Computed values

GLLB-SC predicts that GaAlS₃ [Cc] (ε_biax = -1.5% in the (001) plane) has a mean electron effective mass of 0.39 electron masses. DFT (PBE) gives ordered Sc₀.₂₅Ga₀.₂₅Al₀.₅N [P3m1] a mean electron effective mass of 1.00 electron masses. rev-vdW-DF2 predicts that Zr2SSe3 [P3m1] (remark: doubtful: the gap is so narrow that the bands may be inverted) has a mean electron effective mass of 0.46 electron masses. DFT (PBEsol) predicts that ordered Ge₁.₅Si₁.₅N₄ [R3] (ε_biax = -1.5% in the (0001) plane) has a mean electron effective mass of 0.38 electron masses. PBE+D3(BJ) predicts that ordered W₀.₇₅Mo₀.₂₅Se₂ [Pmm2] (ε_biax = +4.5% in the (010) plane) has a mean electron effective mass of 0.55 electron masses. DFT (PBE) gives Al5NP4 [Imm2] (+1.6% uniaxial strain along [010]) a mean electron effective mass of 0.45 electron masses. DFT (PBE) predicts that ScPb₂AsO₆ [Fm3̄m] (remark: doubtful) has a mean electron effective mass of 0.50 electron masses. DFT (PBEsol) gives LaYbAl₂O₆ [P3̄m1] (external pressure of 10 GPa) a mean electron effective mass of 0.40 electron masses. DFT (r2SCAN) gives Sr2HfSnO6 [I4/m] (-1% uniaxial strain along [110]) a mean electron effective mass of 0.40 electron masses. DFT (PBEsol) predicts that Ti2SnO6 [C2] (-1% biaxial strain in the (001) plane) (remark: doubtful) has a mean electron effective mass of 2.05 electron masses. DFT (PBE) predicts that ordered In₀.₂₅Ga₀.₆₂₅Al₀.₁₂₅N [Cm] (ε_biax = +4.5% in the (100) plane) has a mean electron effective mass of 0.09 electron masses. DFT (PBE) gives high quartz (silicon dioxide) (uniaxial [0001] strain of +0.5%) a mean electron effective mass of 0.52 electron masses. As measured, SiO2 (amorphous) has an electron mass of 0.5 m_e (film, tunnelling effective mass, thermally grown thin oxide, Fowler-Nordheim tunnelling).